First-principles data

formula	space group	functional	resistivity times mean free path along worst axis [×10⁻¹⁶ Ω m²]
Hf6PdBi2	P-62m	DFT-r2SCAN	85.8